Calculated properties

At the SevenNet-0 (machine-learned potential) level, calcium copper arsenide (CaCu2As2) in No. 129 shows a bulk modulus K of 83 GPa.